ωB97M-V//ωB97X-D3(BJ) predicts that gaseous CH2FCN (name: fluoroacetonitrile) (remark: not checked against measurements) has an adiabatic electron affinity (the anion is much stretched) of 0.02 eV and an anion vertical detachment energy (the anion is much stretched) of 2.96 eV.
B2GP-PLYP-D3(BJ)//ωB97X-D3(BJ) predicts that gaseous NiO (name: nickel monoxide) (remark: not checked against measurements; spin-contaminated; a ground state's spin is unsure) has an adiabatic electron affinity of 1.97 eV.